At the HSE06 on r2SCAN geometries level, an O atom (bonded to 4 Zn; 3.11 Å from the defect) at interstitial H (charge -1; as H on metal; nearest metals Zn at 1.6 Å, In at 2.2 Å, Zn at 2.4 Å, Zn at 3.1 Å and In at 3.3 Å) in amorphous indium-zinc oxide (1:2 In:Zn) (remark: such values missed their lab check; a learned potential made the glass; usually not the lowest form at this charge) shows a NQCC C_Q for ¹⁷O of 2.78 MHz.

According to HSE06 hybrid DFT, N_O in cubic yttrium oxide (M_tot = 1 μ_B at q = +4, M_tot = 2 μ_B at q = +3, metastable state at q = +3) (remark: it has rearranged away from the named sites; one charge is never the lowest (negative U); a lower electronic state was found; such barriers missed their lab check, and real ones can be far lower) has a Marcus barrier for electron capture in charge state +4 of 0.68 eV.

At the rev-vdW-DF2 level, a bilayer of SnSSe (S-Sn-Se from the bottom) on SnSe2 in AbC CaB stacking (sites lettered from the bottom, anions in capitals, strained to a common lattice) (remark: not checked against measurements; sensitive to the choice of valence shells) shows an interlayer sliding energy measured from the AbC AbC registry of 99.95 meV per unit cell and a vertical distance between the nearest atomic planes of adjacent layers of 3.702 Å.

According to harmonic transition-state theory on RPBE//rev-vdW-DF2, SiH3Cl* → SiH3* + Cl* on the Si-terminated TaSi2(10-12) surface with 7.9 CH3O/nm² preadsorbed (1.53 nm² of surface per periodic cell) (remark: the layer has a lower arrangement that the search missed; the surface itself rearranges; the search may have missed a lower arrangement of the layer; may include a further rebuilding of the surface; any barrier to entering the layer is left out; no saddle, and the path may rise further) has a log10(reaction probability per collision from the gas) at 300 °C, site blocking by the layer ignored of -16.5.

According to ωB97M-V//ωB97X-D3(BJ), the gas-phase ligand exchange IrCl(CO)3 + SiH2I2 → IrI(CO)3 + SiH2ClI (remark: not checked against measurements) has a singlet TS enthalpy relative to isolated reactants (T = 298 K) of 52.0 kJ/mol.

At the LAK on r2SCAN geometries level, a Zn atom (bonded to 3 O and 1 H; to 4 O without the defect; 1.88 Å from the defect) at an O vacancy holding one H (charge -1; as H on metal; the missing O was bonded to 1 In, 2 Ga and 1 Zn; nearest metals Ga at 1.6 Å, Ga at 1.6 Å, Zn at 2.1 Å, In at 2.1 Å and In at 3.7 Å) in amorphous In-Ga-Zn-O (In:Ga:Zn = 2:1:1) (remark: such values missed their lab check; a learned potential made the glass; it may ionize in a larger cell; metals trap two of the electrons, and in HSE06 such forms are almost never as stable as charge +1) shows a zinc-67 quadrupolar coupling C_Q of 33.9 MHz.

At the HSE06 hybrid DFT level, Mg_i in ordered Ga0.25Al0.75P (space group P-43m) (chemically ordered alloy) (remark: a lower state may be missing; this method missed its lab check) shows a (0/+2) CTL above the VBM of 1.80 eV and a (0/+2) CTL below the CBM of 0.51 eV.

According to r2SCAN meta-GGA, an O atom (bonded to 3 In and 1 Zn; 3.75 Å from the defect) at interstitial H (charge -1; as a hydroxyl; nearest metals Zn at 2.5 Å, In at 2.6 Å, In at 2.6 Å, Zn at 2.7 Å and In at 2.9 Å) in amorphous indium-zinc oxide (2:1 In:Zn) (remark: not checked against measurements; a learned potential made the glass; it may ionize in a larger cell; metals trap two of the electrons, and in HSE06 such forms are almost never as stable as charge +1; includes a lasting rearrangement of the glass; without the cell's charged background, about 0.2 eV higher per unit of positive charge; with the core hole its sign may differ) has an initial-state oxygen 1s core-electron binding energy minus its mean value in the film without defects of 0.57 eV and an initial-state ΔBE(O 1s) vs. the same atom without the defect of 0.20 eV.

According to r2SCAN+rVV10, the ligand transfer F* + AlH(CH3)2 → H* + AlF(CH3)2, which hands H to a top In atom (originally bonded to 3 O and 3 F) on fluorine-terminated bixbyite-type In2O3(111) with a F surface density of 3.4 nm⁻² (simulation cell with a 1.78 nm² cross-section parallel to the surface) (remark: this method missed its lab check on barriers; a higher saddle may lie on the way; a lower path may exist; the barrier may be largely the molecule's release from another site) has a saddle-point energy relative to the separated reactants of -1.23 eV and a reverse barrier height referenced to the adsorbed products of 0.51 eV.

According to HISS, near-interface Hf_Ga in an a-HfO2/a-InGaZnO4 stack (6.1 Å into the amorphous InGaZnO4 from interface 1, at a site bonded to 4 O, Fermi level at the VBM of amorphous InGaZnO4, against hcp Hf and α-Ga) (remark: one site in one model; a hybrid's energy for a metal is a doubtful reference; not checked against measurements) has a ΔHf (q = +1) of -7.51 eV.

At the r2SCAN on HSE06 geometries level, the C_O-La_Hf associate in ordered Hf0.5Zr0.5O2 (space group Pc) (polar orthorhombic phase, Hf and Zr in alternate (001) planes, charge 0, spin 1/2, on the O site with 2 Hf and 2 Zr at a mean 2.19 Å, about C1 symmetry, nucleus: La with 7 O at 2.29 to 2.79 Å and 1 C at 2.58 Å, part of the defect, 2.58 Å from the atom with the most spin) (remark: this charge is never the stable one; the isotropic part lacks core polarization) shows an A_iso(¹³⁹La) of -22.3 MHz and an axial component T of the ¹³⁹La A-tensor (A∥ = a_iso + 2T) of 7.69 MHz.

According to r2SCAN on r2SCAN+rVV10 geometries, a surface Si atom (bonded to 3 Si, and to N of the adsorbate; 1.4 Å below the adsorbate-free surface's top heavy atom) beside reacted ZrCp(NMe2)3 (split into C9H17FN2Zr (with F from the slab, on F) and C2H6N (on Si)) on Si(100)-(2×1), with one F on each dimer atom (coverage 0.85 per nm²) (remark: other products may be lower) has an atoms-in-molecules (AIM) charge on Si in the ground state of 1.06 e.

At the r2SCAN on r2SCAN+rVV10 geometries level, an O atom (bonded to C, and to Ga of the surface; accepting an H bond from O) of intact adsorbed acetylacetone (enol) on pristine In0.5Ga0.5As(110) (adsorbed at an areal density of 0.69/nm²) (remark: the alloy is an ordered stand-in) shows an atoms-in-molecules (AIM) charge on O in the ground state of -1.24 e.

At the TASK on r2SCAN geometries level, F-43m 3C-SiC with 1.56% Zn occupancy of the Si site (7.6×10²⁰ cm⁻³) (periodically repeated neutral dopants, lattice constants fixed at the undoped r2SCAN values, no SOC) (remark: not checked against measurements; the valence band edge is ill-defined) shows a computed mean energy of the second-lowest minority-spin in-gap impurity band relative to the VBM of 0.50 eV, a computed band bottom of the second-lowest minority spin impurity band in the band gap above the valence band maximum of 0.39 eV, a computed maximum energy of the second-lowest minority-spin in-gap impurity band above the VBM of 0.59 eV, a filling fraction of the second-lowest in-gap impurity band in the minority-spin channel of 4 %, a Zn weight of the second-lowest minority-spin in-gap impurity band of 15 % and a neighbor-atom character around Zn of the second-lowest in-gap impurity band in the minority-spin channel of 36 %.

At the r2SCAN+rVV10 level, wurtzite Al0.67Sc0.33N co-doped with Mg (2.08% of cation sites) and Si (2.08% of cation sites) (σ = 0, single SQS configuration, Al30Sc16SiMgN48) shows a CN_eff(Al) of 4.0, a mean bond length of aluminum atoms of 1.906 Å, a CN_eff(Sc) of 4.0, a mean bond length of scandium atoms of 2.072 Å, a CN_eff(Mg) of 4.0 and a mean bond length of magnesium atoms of 2.058 Å.

At the LAK on r2SCAN geometries level, anatase TiO2 (I41/amd) with Ta on 1.56% of the Ti sites (4.6×10²⁰ cm⁻³) (periodic array of neutral dopants, at the undoped r2SCAN lattice, no spin-orbit coupling) (remark: not checked against measurements) shows a number of conduction electrons per impurity atom of 1.